VASP (PBEsol) gives CdTe, doped with 10^18 cm⁻³ P, grown at 900 °C with anion share 0.25 a log₁₀ of the free-hole density nh in cm⁻³ of 17.87, a thermal ionisation energy of the acceptor of 0.0498 eV, a log10 of the number of compensating elementary charges per cm³ of 15.88 and a dopant chemical potential relative to saturation of -0.519 eV. r2SCAN meta-GGA predicts that a cubic ZnIrLi₂(110) slab (space group #216) has a surface energy per unit area of 1.14 J m⁻². the study of a defect (r2SCAN, against HSE06's band edges) gives the H interstitial in hexagonal ScCuSe₂ (space group #186) an energy of formation of the defect with the Fermi energy at the gap centre, in the growth limit that favours it of 1.99 eV and a formation energy of H_i⁺ at the VBM relative to H₂ gas of 1.30 eV. r2SCAN meta-GGA predicts that NdNiSn2 (space group Cmcm) has an atomic volume of 22.8 Å^3/atom. r2SCAN meta-GGA predicts that the (0001) surface of BaCu2Ga (space group R-3m) has a surface energy per unit area of 0.76 J m⁻². DFT (PBE) gives a tetragonal Ir₂B₂O(112) slab (space group #139) a WF of 4.71 eV. Our DFT code (PBEsol) gives ZrO2: monoclinic ZrO2 with 2 Cl and 1 F added, and 2 O removed, in charge state +1, structure c04901 an energy relative to the starting structure of -1.60 eV. r2SCAN meta-GGA gives tetragonal ZnBa₂F₆ (space group #139) a net spin moment of 0.00 μ_B/atom. HSE (33% exact exchange) defect energies in mass action predicts that CuI, doped with 10^16 cm⁻³ Zn, grown at 350 °C with anion share 0.69 has a log₁₀ of the free-hole density nh in cm⁻³ of 19.93. r2SCAN meta-GGA gives hexagonal neodymium phosphate (space group #180) (remark: 4f levels left out) a calculated band gap of 5.97 eV. r2SCAN+rVV10 predicts that tetragonal LaCa₂SiN (space group #123) has a net spin moment of 0.00 μ_B/atom. r2SCAN+U predicts that orthorhombic bismuth cobaltite (space group #62) has an atomic volume of 11.8 Å^3/atom. r2SCAN meta-GGA gives monoclinic KAuI₄O₁₂ (space group #5) a net spin moment of 0.00 μ_B/atom. DFT (PBEsol) predicts that hexagonal PtTbP (space group #187) (remark: 4f moments left out) has a net spin moment of 0.00 μ_B/atom. r2SCAN meta-GGA predicts that LiSi5BO12 (space group P1) has an atomic volume of 19.4 Å^3/atom. r2SCAN meta-GGA gives cubic CsPbF3 (space group Pm-3m) a crystal density of 5.84 g/cc, a ΔE vs. competing phases of 12 meV/atom and an energy of cohesion of 3.92 eV/atom. Measurements on it find a density of 6 g/cm³.